Calculated properties

r²SCAN predicts that CuLa2Ni3 (Fmmm) has a stiffness coefficient c44 of 17.8 GPa, a stiffness coefficient c55 of 21.4 GPa and a stiffness coefficient c66 of 21.6 GPa.
r²SCAN predicts that the 99Ru Mössbauer spectrum of TaRu2Rh (P4/mmm) has a chemical isomer shift of Ru relative to ruthenium metal of 0.00 mm/s, a signed quadrupole coupling constant (QCC) of Ru of -0.10 mm/s, an EFG V_zz (Ru) of -1.34 ×10²¹ V/m² and an EFG asymmetry parameter η at the Ru site of 0.23.
r²SCAN+rVV10 predicts that Ag2InTe3 (Cc) has an average volume of silver atoms by Bader partitioning of 24.8 Å³, an average volume of indium atoms by Bader partitioning of 24.8 Å³ and an average volume of tellurium atoms by Bader partitioning of 39.8 Å³.
r²SCAN gives Ge3LaMn (P63/mmc) a R(450 nm) of 55 %, a R(550 nm) of 53 %, a R(633 nm) of 55 % and a R(650 nm) of 55 %.
r²SCAN gives Ti2Mn3Ge (R-3m) a Mn–Mn nearest-neighbor distance of 2.45 Å, a Mn–Ge nearest-neighbor distance of 2.50 Å and a Ti–Ge nearest-neighbor distance of 2.88 Å.
r²SCAN+U predicts that CrF4Mn (P21/c) has an average volume of manganese atoms by Bader partitioning of 10.2 Å³, an average volume of chromium atoms by Bader partitioning of 10.9 Å³ and an average volume of fluorine atoms by Bader partitioning of 14.3 Å³.
r²SCAN predicts that MoRh2Zn (P4/mmm) has an unscreened Drude plasma energy of 6.53 eV, a minimum Drude plasma frequency over polarization directions of 6.35 eV, an energy of the lowest plasmon mode of 12.33 eV, a total solar absorptance of an opaque surface of 34 %, a visible light transmission (VLT) through a 10 nm film of 12 % and a spectral width of the hyperbolic regime of 0.00 eV.
r²SCAN+rVV10 predicts that C32H32N2O4S4 (P-1) has an electron band mass of 3.30 m₀.
r²SCAN predicts that Y2WMoC3 (Cm) has an E_form of -0.41 eV per atom.
r²SCAN gives AlMo5V6 (Immm) a stiffness coefficient c11 of 325 GPa, a stiffness coefficient c12 of 151 GPa, a stiffness coefficient c13 of 190 GPa, a stiffness coefficient c22 of 366 GPa, a stiffness coefficient c23 of 149 GPa and a stiffness coefficient c33 of 317 GPa.
r²SCAN gives FeMnSi (P-62m) a magnetization of 1.60 T and a spin polarization at the Fermi level of -55 %.
HSE predicts that RbAgFe2Cl8 (C2/m) has a calculated band gap E_g of 2.70 eV.